antimony telluride, primary Te recoil, tetradymite structure, 6 bonded Sb neighbours, 140-atom simulation cell, 0 K, lattice from r2SCAN+rVV10, PKA velocity along [-0.35 1 -0.65 0.03], misaligned 36° from the nearest bond direction, straight-line closest approach 0.9 Å to the Te atom 4.2 Å downstream, single MD trajectory after a 10.9 eV recoil; r2SCAN molecular dynamics; number of surviving interstitials, off-site atoms and antisites 1; number of atoms relocated to another lattice site of their own species 0.00; final displacement of the primary knock-on atom 0.1 Å
Ga dangling bond (backed by two As and one O) with Mg in place of the Ga near the interface of Al2O3 on cation-terminated In0.5Ga0.5As(001), in In0.5Ga0.5As, 0.3 Å from the lower cation-terminated In0.5Ga0.5As(001)/Al2O3 interface (no. 2); HISS (remark: one site in one model; shallow levels aren't counted; the defect moves or rebonds away from this site); lowest-energy charge state over the entire In0.5Ga0.5As bandgap 0.00 e
diffusion of the pair of substitutional S and a vacancy on Si sites along the (114)[1-10] symmetric tilt grain boundary in C11b WSi2; r2SCAN (remark: not checked against measurements); migration barrier in the easiest direction minus the bulk's, plus the segregation energy -1.83 eV
alpha-alumina (#167), Mg_Al–Zr_Al, charge 0, atom: Zr with 6 O at 1.95 to 2.18 Å, part of the defect; HSE06 ΔSCF on r2SCAN geometries (remark: such values missed their lab check, which had only other elements); Zr 3d XPS chemical shift vs. Zr on the Al site (q = +1) -0.53 eV
tungsten trioxide (#14), Bi_W center; HSE06; nearest-neighbor Bi-O distance (charge state -3) 2.15 Å; off-center displacement of Bi (charge state -3) 0.09 Å
I-doped CdTe (F-43m, 2.3×10²⁰ cm⁻³, 1.56% of Te sites substituted), neutral dopant repeated periodically, cell clamped at the dopant-free r2SCAN+rVV10 lattice, SO coupling ignored; r2SCAN (remark: not checked against measurements); E_F − E_C 0.769 eV
tetragonal strontium titanate (#140), Al_Ti–F_O, q = +1, S = 1/2, O site (4 Sr + 2 Ti neighbors, mean distance 2.49 Å), point group ~C1; DD-PBE0 on HSE06 geometries (remark: some of the distortion may be the host's own); total spin-up minus spin-down population of the Al atoms -0.01 electrons; total spin-up minus spin-down population of the F atoms 0.00 electrons; total spin-up minus spin-down population of the O atoms 1.05 electrons; total spin-up minus spin-down population of the Sr atoms -0.01 electrons; total spin-up minus spin-down population of the Ti atoms -0.03 electrons
bilayer of ZrSSe (S-Zr-Se from the bottom) on ZrSSe (Se-Zr-S from the bottom) sliding from AcB CaB to AcB AbC stacking, sites labeled bottom to top, uppercase for anions and lowercase for cations; optB86b-vdW (remark: the same calculation in r2SCAN+rVV10 missed its lab check; sensitive to the choice of valence shells); FK-model width of a shear domain boundary 4.54 nm
otherwise clean GaP(110), reaction C2H5* + H* → C2H6(g) (recombinative desorption) at two top atoms that face each other across a trough (Ga-C2H5 and P-H), 1.25 nm² cell; RPBE//r2SCAN+rVV10 (remark: r2SCAN+rVV10 missed its lab check on barriers); activation energy 1.25 eV; transition-state energy relative to the adsorbed products 1.93 eV
cobalt grain-boundary diffusion along the CSL Σ5 (210)[001] symmetric tilt boundary in face-centred cubic iridium; RPBE (remark: the same calculation in r2SCAN missed its lab check); activation energy Q for diffusion parallel to [001], incl. any defect formation 2.25 eV; activation energy Q for diffusion parallel to [1-20], incl. any defect formation 2.77 eV; activation energy in the easiest direction minus the bulk value -1.56 eV; ΔQ + E_seg for the direction of lowest activation energy, with ΔQ = Q_gb − Q_bulk -1.72 eV
interfacial Sb in the Cu(111)/bcc-Ta(110) coincidence-lattice supercell, areal solute density 1/0.78 nm⁻², commensurate 14:10 surface cells, θ = 10.2°, ε(Ta) = 3.1%, -2.7%; r2SCAN (remark: not checked against measurements; an idealized interface, with no sites tried inside the Ta); solute segregation energy to the lowest-energy site from a substitutional site in bulk Cu (negative if bound) -0.64 eV
Si2N2O (Cmc21), C on N's site next to C on N's site, charge -1, spin 1/2, about C1 symmetry, nucleus: Si with 1 O at 1.63 Å, 2 N at 1.73 to 1.74 Å and 1 C at 1.78 Å, 1.78 Å from the atom with the most spin; r2SCAN on HSE06 geometries (remark: the isotropic part lacks core polarization); ²⁹Si isotropic hyperfine coupling constant 28.8 MHz; ²⁹Si anisotropic hyperfine parameter b (with A∥ = a + 2b) -1.41 MHz
zinc-blende SiGe (#216), Mn_i center, an ordered alloy, charge +1, spin 2, about C3v symmetry, nucleus: Mn with 4 Si at 2.40 to 2.52 Å and 6 Ge at 2.81 to 2.83 Å, part of the defect and with the most spin; r2SCAN on HSE06 geometries (remark: transition-metal guests' couplings missed their lab check; the orbital term is left out, and may be large); isotropic part of the manganese-55 hyperfine interaction -59.4 MHz; axial hyperfine constant b(⁵⁵Mn) (A∥ = A_iso + 2b) -14.8 MHz
nonpolar orthorhombic Pbcn polymorph of HfO2 at an Y cation fraction of 6.25% and a compensating O-vacancy site fraction of 1.56%, ε_xx = ε_yy = +3% referred to the polar phase's (111) plane, this phase's own lowest-energy orientation, one SQS realization, Hf30Y2O63; PBEsol (remark: not checked against measurements); pseudocubic short-axis length 5.043 Å; second-longest pseudocubic lattice parameter 5.214 Å; maximum pseudocubic lattice parameter 5.545 Å
Q³ α-cristobalite SiO2(101) surface (4.9 SiOH nm⁻²), band of the symmetric N-C stretch of CH3 bonded to N (mixed with the rock of CH3 bonded to N; one mode per cell) at the reacting site after the step O-H* + Mo(NtBu)2(NMe2)2 → O-Mo(NtBu)2(NMe2)* + HNMe2, computational cell 1.6 nm² in area; r2SCAN+rVV10 (remark: the product may have lower forms); weight of the assigned motion in the band 67 %
the gas-phase protolysis Nb(CH3)3Cl2 + HI → Nb(CH3)2Cl2I + CH4; PW6B95-D3(BJ)//ωB97X-D3(BJ) (remark: the same calculation in ωB97M-V missed its lab check on transition metals' reaction enthalpies); Δ_rH(298 K) -148.7 kJ mol⁻¹
reaction Ni(CH2CHCH2)(Cp)* → Ni(CH2CCH2)(Cp)* + H* on Si-terminated NiSi2(111) precovered with 5.2 CH2CHCH2 per nm², slab area 1.15 × 10⁻¹⁴ cm² per cell; rev-vdW-DF2 (remark: the layer has a lower arrangement that the search missed; the surface itself rearranges; counts from the reactant's rearranged layer; the top may be too high, as its layer is in a higher form than the reactant's; the search may have missed a lower arrangement of the layer); C-H separation at the saddle point for the dissociating bond 1.80 Å; magnitude of the TS imaginary frequency with the slab atoms held fixed 726 cm-1; net Bader charge on the adsorbate in the activated complex -0.78 e; zero-point vibrational energy correction to the forward reaction barrier -0.18 eV
a free-standing (001) film of 6 cation layers cut from polar orthorhombic (Pca21) ZrO2, polar axis c, with 1 × (O added as a peroxide) on each face per 27 Å² cell, faces named by its polarization as cut; PBEsol on r2SCAN+rVV10 geometries (remark: not checked against measurements; the film left that phase as it relaxed, and what it became depends on the search); difference in vacuum energy level, positively poled face minus negatively poled face 0.00 eV
gallium nitride, Be_Ga–Si_Ga, most stable geometry for each charge state; HSE06 (remark: not checked against measurements); change in defect formation energy at -1.5% volumetric strain under hydrostatic deformation, charge state 0 -238 meV; change in defect formation energy at +1.5% volumetric strain under hydrostatic deformation, charge state 0 226 meV; ΔE_form (-2% biaxial strain, (001) plane, q = 0) -538 meV; ΔE_form (+2% biaxial strain, (001) plane, q = 0) 476 meV; E_form(ε = -1%) − E_form(ε = 0), uniaxial σ ∥ [100], q = 0, lowest-energy orientation -89 meV; E_form(ε = +1%) − E_form(ε = 0), uniaxial σ ∥ [100], q = 0, lowest-energy orientation 82 meV
reaction NO* → N* + O* on Al/Cu-terminated θ-CuAl2(101); harmonic transition-state theory on optB88-vdW//rev-vdW-DF2 (remark: the same calculation in rev-vdW-DF2 missed its lab check on barriers; the surface itself rearranges); log10 of the reverse rate constant in s⁻¹ at 300 °C, per site at unit coverages -16.5
copper (#225), freestanding (111) thin film (t = 1.24 nm), 6 layers of atoms, upper face decorated with ordered chlorine adatoms (9 nm⁻²), J ∥ [1-21], T = 300 K; r2SCAN (remark: not checked against measurements; the adsorbed atoms are so close that they probably repel and overlap); width-normalised Sharvin conductance G_Sh/W 17.6 G₀/nm; area-normalized ballistic conductance 1.10 ×10¹⁵ S/m²; ratio of ballistic conductance per cross-sectional area to that of the bulk 0.973; σ/σ_bulk (same constant τ) 0.843; ballistic conductance normalized to the clean-film value in the same crystallographic direction 0.974
am-HfO2 with a surface OH concentration of 6.7 per nm², C atom (bonded to 3 H and C; one of 3 alike) of intact adsorbed tBuNH2, surface coverage 0.84 nm⁻²; HSE06 ΔSCF on r2SCAN+rVV10 geometries (remark: its lab check passed, but had no case like this; one small patch, and a learned potential made the glass); C 1s binding energy (referenced to the vacuum level of the adsorbate-free surface, calibrated to one measured line) 289.56 eV
β-gallium oxide, Ca_Ga–Li_Ga, charge -2, spin 1/2, on the Ga site with 4 O at a mean 1.84 Å and the Ga site with 6 O at a mean 2.00 Å, about C1 symmetry, nucleus: Ca with 6 O at 2.15 to 2.36 Å, part of the defect, 2.28 Å from the atom with the most spin; r2SCAN on HSE06 geometries; ⁴³Ca nuclear quadrupole coupling constant -3.56 MHz; N↑ − N↓ in the atom's Voronoi cell -0.002 electrons
4H-silicon carbide (#186), Ti_Si–N_i, most stable geometry for each charge state; r2SCAN (remark: the spin is unsure; not checked against measurements); relaxation volume (charge state +1, electron reservoir at the VBM) 14.0 Å^3; relaxation volume ΔV_rel of the +1 charge state, Fermi energy at the conduction band edge 14.4 Å^3; sensitivity of the defect formation energy to biaxial tensile strain in the (001) plane, charge state +1, electron chemical potential at the VBM -239 meV/%; strain sensitivity of the defect formation energy under [100] uniaxial tensile stress, signed minimum over orientations (q = +1, Fermi level at VBM) -102 meV/%; max. dE_f/dε over orientations (uniaxial stress ∥ [100], tensile ε > 0, q = +1, E_F = E_VBM) -83 meV/%
Ge(111) with a monolayer of H (one on each outermost Ge atom), etch step (*Ge)SiI3 → *GeI + SiI2(g) (SiI2 leaving), simulation box with 1.25 nm² in-plane area; transition-state theory on HSE06-D3(BJ)//r2SCAN+rVV10 with a ωB97M-V cluster correction (remark: r2SCAN+rVV10 missed its lab check on barriers; the products lie above the transition state); log10 of the barrier-crossing rate constant in s⁻¹ at 25 °C -13.0; log10 of the barrier-crossing rate constant in s⁻¹ at 250 °C -1.8; log10 of the barrier-crossing rate constant in s⁻¹ at 600 °C 4.2
O-site N in amorphous Ga-Zn mixed oxide ([Ga]:[Zn] = 1:2), original O-site coordination: 1 Ga + 3 Zn at 1.85, 2.01, 2.01 and 2.10 Å, respectively; HSE06 (remark: a learned potential made the glass; not checked against measurements, and a related check on crystals missed; a single hole may be bound too weakly; one site in one model; may include the glass's own relaxation); effective electron–electron correlation energy U -0.29 eV
wurtzite AlN (P63mc), Li on Al's site next to Si on Al's site, charge 0, spin 1/2, about C1 symmetry, nucleus: Si with 4 N at 1.71 to 1.80 Å, part of the defect, 3.78 Å from the atom with the most spin; HSE06 (remark: the isotropic part lacks core polarization); ²⁹Si isotropic hyperfine coupling constant 1.02 MHz; ²⁹Si anisotropic hyperfine parameter b (with A∥ = a + 2b) -0.25 MHz
a-In2O3, O atom (bonded to 4 In; 3.04 Å from the defect) at an O vacancy holding one H (charge +1; as H on metal; the missing O was bonded to 4 In; nearest metals In at 2.3 Å, In at 2.4 Å, In at 2.5 Å, In at 2.5 Å and In at 3.0 Å); r2SCAN (remark: such values missed their lab check; a learned potential made the glass); ¹⁷O NMR quadrupolar coupling parameter C_Q 0.64 MHz; η (EFG) 0.33
Zn_Si near the a-SiO2/a-InGaZnO4 interface, a-SiO2 side, 5.7 Å from interface 2, site with 4 O nearest neighbors; TASK (remark: one site in one model; includes a wider rearrangement of the stack; involves a charge at which the stack's own anions bond to each other; the same calculation in HSE06 missed its lab check); U_eff = E(q+1) + E(q−1) − 2E(q) at q = -1 0.14 eV
amorphous InGaZnO4 with a low mass density of 5.53 g cm⁻³, O atom (bonded to 2 Ga and 1 Zn; 3.26 Å from the defect) at interstitial H (charge -1; as H on metal; nearest metals Ga at 1.5 Å, Ga at 2.7 Å, Ga at 2.8 Å, Ga at 3.2 Å and Zn at 3.3 Å); HSE06 on r2SCAN geometries (remark: such values missed their lab check; a learned potential made the glass; usually not the lowest form at this charge; includes a lasting rearrangement of the glass); ¹⁷O NMR quadrupolar coupling parameter C_Q 6.11 MHz
titanium trialuminide (#139), Os_Al center, lowest of the nonequivalent sites, elemental-reference or zero-vacancy-energy bounds for the rich limits, equilibrium with other compounds disregarded; RPBE on r2SCAN geometries (remark: not checked against measurements); Os impurity formation energy in the Ti-rich limit, referenced to bulk Os -0.04 eV; Os impurity formation energy in the Al-rich limit, referenced to bulk Os 0.48 eV
Rh(111) with no preadsorbed species, band of the rock of CH3 bonded to Al and Rh (the lower in wavenumber of 2 such; one mode per cell) at the reacting site before the step Cl* + AlMe2* → AlMe2Cl (earlier: AlMe2Cl monomer dissociates at its bond to Cl), computational cell 1.0 nm² in area; rev-vdW-DF2 (remark: not checked against measurements); IR intensity per cell with the field normal to the surface 0.9 km/mol